First-principles data

r2SCAN run on Pb2NaO6I in P21/c, Cl_O defect (site 1 of 3), 1 of 24 replaced finished: substitutional energy = 1.90 eV
PET-OMat-S (machine-learned potential) run on WP2 in Cmc21, Li_W defect, 1 of 12 replaced finished: substitutional energy = 1.02 eV
PBEsol run on CdZnTe2 in P3m1, Hg substituting for Zn, 1 in 9 finished: substitutional energy = 0.45 eV
PBEsol run on NiCo4Fe3B4 in Cmm2, Zn_Fe defect (next to 4 B, 8 Co, 1 Fe and 2 Ni), 1 of 9 replaced finished: substitutional energy = 0.81 eV